Computed values

Na2NCl (P-6m2) by r²SCAN+D4 (remark: doubtful: it includes the strain energy of another functional's geometry) => energy of formation -1.0 eV/atom